{"formula": "tetragonal Cd2HgMgS4", "sg": "I-42m", "xc": "r²SCAN+rVV10", "energy of formation [eV/atom]": -0.8}